Calculations on a slab model of the orthorhombic Pca21 ZrO2 (011) surface (free-standing, 8 cation layers) (polar axis along c, 3 HCl adsorbed on each surface per 38 Å² cell) with one-shot HSE06 on r2SCAN+rVV10 orbitals and geometries (remark: not checked against measurements; the bare film is only metastable; it may have no barrier to the lower form; sensitive to the arrangement of H; only metastable) yield an ionization potential change ΔI compared with the bare slab (bulk valence band top to vacuum level, both faces averaged) of 2.10 eV.
Calculations on a free-standing (111) slab of monoclinic (P21/c) Hf0.5Zr0.5O2 with 5 cation layers (alternating Hf and Zr planes, 4 HF adsorbed per 49 Å² cell on each surface) with r2SCAN+rVV10 (remark: not checked against measurements; sensitive to the arrangement of H) yield an ionization potential change ΔI compared with the bare slab (bulk valence band top to vacuum level, both faces averaged) of 0.58 eV.
Calculations on the 10-cation-layer rutile (P42/mnm) TiO2(001) slab in vacuum ((2×2) surface cell of 84 Å², 4 HF adsorbed per side) with one-shot HSE06 on r2SCAN+rVV10 orbitals and geometries (remark: not checked against measurements; sensitive to the arrangement of H) yield an ionization potential change ΔI compared with the bare slab (bulk valence band top to vacuum level, both faces averaged) of 1.56 eV.
With one-shot HSE06 on r2SCAN+rVV10 orbitals and geometries, we obtain for an isolated slab with 6 metal-atom layers built from bulk antipolar Pbca HfO2 in the (100) orientation (reference cell for hkl: 10.0 × 5.2 × 5.0 Å, adsorbate loading per face: 2 NH3 per 26 Å²) (remark: not checked against measurements; the bare film is only metastable; sensitive to the arrangement of H) an ionization potential change ΔI compared with the bare slab (bulk valence band top to vacuum level, both faces averaged) of -3.35 eV.